Computed values

Task: estimate the diffusion Monte Carlo on cohesion (with LDA's fixed nodes, against r2SCAN+rVV10) result for Al<sub>2</sub>SeS<sub>2</sub> (space group Cc, No. 9).
Answer: correction by diffusion Monte Carlo to the cohesive energy -0.12 eV per atom

Q: What does HSE give for TlAuS<sub>2</sub> (space group P4/mbm, No. 127)?
A: The computed band gap is 0.8 eV.